Calculated properties

According to DFT (r2SCAN), Y₂Al₃Ge (yttrium aluminum germanide) (Pmm2) has a perceptual lightness L* of 78, a CIELAB red-green coordinate a* of 2, a color parameter b* of 5 and a C* of 6.

According to DFT (r2SCAN), CaLa2MgNi (P4/mmm) has a perceptual lightness L* of 81, a CIELAB red-green coordinate a* of -4, a color parameter b* of 9 and a C* of 10.

According to DFT (r2SCAN), Ti2Si3 (Fmmm) has a perceptual lightness L* of 75, a CIELAB red-green coordinate a* of 1, a color parameter b* of 3 and a C* of 3.

According to DFT (r2SCAN), BiSc2TeO8 (Cmmm) has a perceptual lightness L* of 43, a CIELAB red-green coordinate a* of 3, a color parameter b* of -10 and a C* of 10.

At the DFT (r2SCAN) level, intermetallic ErAl (Pbcm) shows a perceptual lightness L* of 79, a CIELAB red-green coordinate a* of 1, a color parameter b* of 4 and a C* of 4.

According to DFT (r2SCAN), AlB2-type CrB₂ (P6/mmm) has a perceptual lightness L* of 77, a CIELAB red-green coordinate a* of 2, a color parameter b* of 4 and a C* of 5.

According to DFT (r2SCAN), intermetallic La₂RhZn (P2/m) has a perceptual lightness L* of 79, a CIELAB red-green coordinate a* of -3, a color parameter b* of 3 and a C* of 4.

According to r²SCAN+rVV10, C16H8Br6IS12 (P-1) has a perceptual lightness L* of 48, a CIELAB red-green coordinate a* of -4, a color parameter b* of -4 and a C* of 5.